We ran DFT (r2SCAN) on the (210) surface of BaPtSi (P213) and found that its work function is 3.03 eV.
When the (10-10) surface plane of Zr2Fe3Al (P6_3/mmc) is calculated with DFT (r2SCAN), the work function is 3.78 eV.
We ran r2SCAN+rVV10 on the (130) surface plane of CaNiIn2 (Cmcm) (without spin polarization) and found that its work function is 3.73 eV.
We ran DFT (r2SCAN) on the (111) surface plane of AuCu3-type YIn3 (Pm-3m) and found that its work function is 4.00 eV.
We ran r2SCAN+rVV10 on the (0001) surface plane of Ge2Se3 (P-3m1) and found that its work function is 5.06 eV.
When the (211) surface of Sc2RuIr (Fm-3m) is calculated with DFT (r2SCAN), the work function is 3.60 eV.
We ran DFT (r2SCAN) on the (31-2) surface of ScTi4N5 (C2/m) and found that its work function is 2.57 eV.
When the (010) surface plane of MnNi3Ga (C2/c) is calculated with DFT (r2SCAN), the work function is 4.15 eV.